Calculated properties

Q: What does r²SCAN give for Rb5NaO2Te (space group P4/mmm) (remark: doubtful)?
A: The hole mass (harmonic mean over directions) is 2.563 m_e.

Task: estimate the AM05+U result for rhombohedral Cu$_3$NbSe$_3$Te (space group R3m).
Answer: hole mass (harmonic mean over directions) 0.530 m_e

Q: What does PBEsol give for orthorhombic ordered Ca$_4$NPTe$_{0.5}$Se$_{0.5}$ (space group Amm2)?
A: The hole mass (harmonic mean over directions) is 0.312 m_e and the highest zone-centre vibration of the computed cell is 511.8 cm⁻¹.

Task: estimate the r²SCAN result for In4Si3GeO14 (space group Pm) (remark: doubtful).
Answer: hole mass (harmonic mean over directions) 4.007 m_e

Q: What does LDA give for orthorhombic YAgTe$_2$ (space group P2$_1$2$_1$2$_1$)?
A: The hole mass (harmonic mean over directions) is 0.411 m_e.

Task: estimate the r²SCAN result for rhombohedral Sr$_3$Zn$_3$Bi$_2$AsH$_3$ (space group R3).
Answer: hole mass (harmonic mean over directions) 0.149 m_e, highest zone-centre vibration of the computed cell 1285 cm⁻¹ and energy of mixing from SrZnBiH and SrZnAsH in the P3m1 structure 7.331 meV/atom

Task: estimate the TASK result for tetragonal CuAgAl$_2$Se$_4$ (space group I$\bar{4}$).
Answer: hole mass (harmonic mean over directions) 0.837 m_e

Q: What does r²SCAN-L give for Ag2InScSe3S (space group P1) (remark: doubtful)?
A: The hole mass (harmonic mean over directions) is 0.851 m_e.

Task: estimate the rVV10 result for BiSb3SSeTe4 (space group Cm).
Answer: hole mass (harmonic mean over directions) 0.189 m_e, highest zone-centre vibration of the computed cell 188.4 cm⁻¹ and energy of mixing from Sb4SSeTe4 and Bi4SSeTe4 in the Cm structure 5.692 meV/atom

Q: What does mBJ give for orthorhombic ordered Ga$_{0.5}$Al$_{0.5}$BN$_2$ (space group Amm2)?
A: The hole mass (harmonic mean over directions) is 0.722 m_e.

Q: What does r²SCAN give for orthorhombic ordered Cd$_{0.8}$Zn$_{0.2}$S$_{0.6}$Se$_{0.4}$ (space group Imm2)?
A: The hole mass (harmonic mean over directions) is 0.361 m_e.

Q: What does r²SCAN give for CsBaSrO6I (space group R3) (remark: doubtful)?
A: The hole mass (harmonic mean over directions) is 3.142 m_e.